Task: estimate the DFT (r2SCAN) result for Sc₂Ti₂O₇ (No. 12) ((010) biaxial strain, ε = +0.75%).
Answer: maximum first-shell bond length around scandium 2.185 Å and out-of-plane strain normal to (010) -0.913 %

Q: What does DFT (LDA) give for ordered Sc₀.₇₅Al₀.₂₅N (No. 65) (+1% strain applied along the [001] axis)?
A: The maximum first-shell bond length around scandium is 2.234 Å and the mean ε_trans is -0.207 %.

Q: What does DFT (PBE) give for Sc₅AlN₆ (No. 12) ((001) biaxial strain, ε = +0.8%)?
A: The maximum first-shell bond length around scandium is 2.285 Å and the out-of-plane strain normal to (001) is -0.524 %.

Task: estimate the DFT (PBE) result for Sc₃Ga₂AlN₆ (No. 8) ((100) biaxial strain, ε = -0.8%).
Answer: maximum first-shell bond length around scandium 2.117 Å and out-of-plane strain normal to (100) 0.710 %

Task: estimate the DFT (PBEsol) result for YScAlN₃ (No. 44) ((010) biaxial strain, ε = -1%).
Answer: maximum first-shell bond length around scandium 2.339 Å and out-of-plane strain normal to (010) 0.718 %